First-principles data

Q: What does r2SCAN ΔSCF on r2SCAN+rVV10 geometries give for a C atom (bonded to 3 H and N; C-N 1.49 Å) of intact adsorbed Hf(NEtMe)4 on am-SiO₂ with a surface F concentration of 4.1 at./nm² (coverage 0.69 per nm²) (remark: not checked against measurements; one small patch, and a learned potential made the glass; the surface is metastable, as it has a lower form)?
A: The C 1s CLS referenced to C bonded to 3 H and N in free Hf(NMeEt)4, average of 4 like atoms is 0.75 eV, the initial-state term of the C 1s BE shift, ref. C bonded to 3 H and N in gaseous Hf(NEtMe)4 (average of 4 such atoms) is 1.43 eV and the ΔBE_final(C 1s) vs. gas-phase TEMAHf, C with 3 H and N neighbours, mean over 4 such atoms is -0.68 eV.

Task: estimate the r2SCAN ΔSCF on r2SCAN+rVV10 geometries result for a C atom (bonded to 3 H and C) of intact adsorbed EtOH on aminated (001) surface of monoclinic HfO₂ with 3.8 bridging NH₂ and 3.8 bridging OH groups per nm² (coverage 0.95 per nm²) (remark: not checked against measurements; the surface is metastable, as it has a lower form).
Answer: C 1s CLS vs. C bonded to 3 H and C in gas-phase ethanol -0.27 eV, initial-state part of the C 1s shift (relative to C bonded to 3 H and C in gaseous EtOH) 0.80 eV and final-state (screening) part of the C 1s shift (relative to C bonded to 3 H and C in gaseous EtOH) -1.07 eV